Simulation summary

Crystal; System; Functional; Remark; Electronic sublimation energy (no vibrational corrections) [kJ/mol]; Enthalpy of sublimation at 298 K, estimated as the static sublimation energy minus 2RT [kJ/mol]
solid Ta(C5Me5)2H3; crystal of discrete molecules packed in P21/c, 8 f.u. in the primitive cell; r²SCAN+rVV10//rev-vdW-DF2; the same calculation in rev-vdW-DF2 missed its lab check on differences between like compounds; 124.9; 119.9
sublimation Zr2(C7H17N2O)2(OEt)6(s) → Zr2(C7H17N2O)2(OEt)6(g) (C7H17N2O has SMILES CN(C)CC([O-])CN(C)C); hypothetical P-1 molecular crystal with the packing of its Ti counterpart, primitive cell with Z = 2, disorder represented by an ordered model; r²SCAN+rVV10//rev-vdW-DF2; the same calculation in rev-vdW-DF2 missed its lab check on differences between like compounds; 203.6; 198.7